Ta₂Se(100) surface (space group P4/nmm, #129), 6.7-Å-thick slab
functional: RPBE
remark: doubtful: it includes the strain energy of another functional's geometry
surface energy: 1.8 J/m^2

Ga3SbS4 (space group I4/mmm), As substituting for Sb, 1 in 4
functional: LAK
remark: doubtful: it includes the strain energy of another functional's geometry
substitution energy E_sub: 0.1 eV

ScN, thin (001)-oriented layer, with a thickness of about 14 Å
functional: GGA-PBE
EA: 3.6 eV

PdCu₇ (space group Pmmm, #47), Cd incorporated on the Cu sublattice (site 4 of 4), x_Cd = 7.14%
functional: DFT-LDA
density of states within about 0.4 eV of the Fermi energy: 0.296 states/eV per atom

WMoSeTe₃ (space group Cm, #8)
functional: rev-vdW-DF2
cell parameter a: 28.28 Å
unit cell dimension b: 3.476 Å
c lattice constant: 6.023 Å

Al4AsSb3 (space group Cm), neutral Sb-on-As antisite, 32-atom cell, from the pure elements
functional: DFT-LDA
remark: doubtful: it includes the strain energy of another functional's geometry
defect formation energy: 0.4 eV

Mg2In4SbAs (space group Cc)
functional: GGA-PBEsol
remark: doubtful
density of states within about 0.4 eV of the Fermi energy: 0.309 states/eV per atom

MgNiTe₄ (space group P2₁/c, #14)
functional: PET-OMat-S (machine-learned potential)
minimum optical phonon frequency ω_min at the Γ point (imaginary modes negative): 49.99 cm⁻¹